Computed values

At the the Bethe-Salpeter equation (on r²SCAN's bands) level, BaHBr (space group #129) shows a BSE binding energy of the lowest singlet exciton of 0.406 eV.
At the DFT (r2SCAN) level, HfMoSi (space group #62) shows a width of the photon-energy interval showing hyperbolic behaviour of 0.00 eV, a C* of 3, a CIE L* of 78, an a* (+ red, − green) of -3, a b* of 2 and a smallest principal plasma frequency ħω_p of 2.81 eV.
At the r²SCAN, of the electrons alone, at long wavelengths level, Bi4O7 (space group Pnma) shows a refractive index anisotropy (Δn) of 0.213 and a RI of 2.588.
According to DFT (r2SCAN), PbSnI4 (space group #26) has an electron DOS mass of 0.47 m_0, a lightest principal electron mass of 0.28 m_0, an electron effective mass in the heaviest direction of 1.67 m_0, a vertical energy gap from the conduction band edge to the next band up of 0.22 eV, a hole density-of-states effective mass of 1.13 m_0 and a lowest hole effective mass in any crystal direction of 0.76 m_0.